Calculated properties

Calculations on the (10-10) hexagonal close-packed Al surface (slab thickness = 9.8 Å) with MEAM (force field) yield a surface energy of 0.61 J m⁻². In experiments on Al (Fm-3m), the mean surface energy is 0.98 J/m² (solid-vapor surface).

Calculations on a two-dimensional (2D) nanosheet of TiOCl (space group Pmmn, #59) (2-layer slab) with rVV10 yield a cleaving energy of 0.29 J m⁻².

With DFT (PBEsol), we obtain for PtNiTe2 (space group R3m, #160) an average volume per atom of 20.9 Å^3/atom.

With HSE06@PBE, we obtain for the (10-10) 4H-SiC surface (5.3 Å thick hydrogen-passivated film) a calculated direct gap Eg,dir of 4.208 eV. Experiment gives bulk SiC (cubic, F-43m) a smallest direct gap of 6.0 eV (300 K).

Calculations on a neutral W vacancy defect in a sheet of WS2 (periodic cell with 36 atoms) with hybrid DFT (HSE06) yield an electron affinity of 5.31 eV.

Calculations on the (0 0 1) GaAl2 surface (space group C2/m, #12) (slab thickness = 9.4 Å) with DFT (PBE) yield an average DOS within approximately ±0.2 eV of the Fermi level of 0.443 states/eV per atom.

Calculations on BaZrPI (space group R3m) with DFT (PBEsol) yield a cell length a of 4.064 Å, a c-axis lattice parameter of 23.57 Å, a mass per unit volume of 5.711 g/cm^3, an average distance from each atom to its closest neighbor of 2.831 Å and a shortest nearest-neighbor distance of 2.585 Å.

With DFT (PBE), we obtain for PtAg (space group P-6m2, #187) an average volume per atom of 16.5 Å^3/atom.